Ti3Cu2Al (Pmmn), (0 1 0) surface plane, thickness t = 16.7 Å by PET-OMat-S (machine-learned potential) → surface energy per unit area 1.93 J/m²
AgAl (R-3m), (11-20) surface, 5.8 Å film by PET-MAD-S 1.6 (machine-learned potential) → surface energy per unit area 1.04 J/m²
SrCa2F6 (I4/mmm), (1 0 0) surface plane, thickness t = 5.9 Å by PBE+D3(BJ) (remark: doubtful: it includes the strain energy of another functional's geometry) → surface energy per unit area 0.78 J/m²
Co (Fm-3m), (1 1 1) surface plane, thickness t = 6.0 Å by PET-OMat-S (machine-learned potential) → surface energy per unit area 2.10 J/m²; vs lab value: Co (Fm-3m): mean surface energy = 1.95 J/m² (solid at melting point)